Simulation summary

ScCu17Ag in R3m / r²SCAN / compression modulus 138 GPa
ZnGa3ON3 in P3m1 / HSE06 / calculated minimum direct energy gap 2.73 eV
Hf4NbC5 in R-3m / r²SCAN (remark: sensitive to the supercell) / mean formation energy of a set of vacancies 3.23 eV
Cu2Mn3O8 in C2/m, neutral O vacancy, O-rich / r2SCAN+U / formation enthalpy 2.43 eV
Zr2Ru5SiB2 in P4/mbm / r²SCAN / enthalpy of formation -0.77 eV atom⁻¹
CdZn2Se3 (22-1) in Cc / r2SCAN+rVV10 / γ_surf 0.66 J/m^2
Sc3AsS (101) in Pnma / r²SCAN (remark: on (101), with the saddle 0.94 eV below the gas) / Ea(H2O(g) dissociative adsorption, r2SCAN) 0.00 eV
wurtzite-derived MgGeN2 / r2SCAN+rVV10 / enthalpy of formation -0.79 eV atom⁻¹
W2OsB2 (010) in Pnnm / r²SCAN / workfunction 5.13 eV
Th(SeO3)(SeO4) in P21/c / r²SCAN / G-modulus 32 GPa / tensile modulus 83 GPa
Ti2AlN MAX phase / r²SCAN / enthalpy of formation -1.29 eV atom⁻¹
Gd3AlO6 in Cmc21 / r2SCAN+rVV10 (remark: the magnetic order is undecided) / maximum local moment m_max 6.85 μB / saturation magnetisation μ_0M_s 0.60 T / magnetic energy difference ΔE = E_other − EFM (lowest-energy other order) -4 meV per magnetic atom